Formula	Theory	E(products) − E(reactants) [kJ/mol]
the insertion of AlH into H3Si-OH	MP2 (PySCF)	-172.72
the insertion of AlBr into H3Si-Cl	ωB97M-V (PySCF)	-117.86
insertion BF + H3Si–SiH3 → H3Si–BF–SiH3	ωB97M-V (PySCF, def2-TZVPD)	-138.99
insertion SiH2 + H3Si–SiH3 → H3Si–SiH2–SiH3	MP2 (Psi4, basis: jun-cc-pV(Q+d)Z)	-241.48
insertion AlF + H3Si–SH → H3Si–AlF–SH	CCSD(T) (PySCF, basis: cc-pV(T+d)Z)	-113.37
insertion reaction Ga(CH3) + H3Si–Br → H3Si–Ga(CH3)–Br	CCSD(T) (Psi4, basis: cc-pV(T+d)Z)	-123.68
insertion SiH2 + H3Si–SiH2Cl → H3Si–SiH2–SiH2Cl	MP2 (Psi4, basis: jun-cc-pV(Q+d)Z)	-243.34
insertion reaction BF + ClH2Si–Cl → ClH2Si–BF–Cl	MP2 (Psi4, basis: jun-cc-pV(Q+d)Z)	-178.45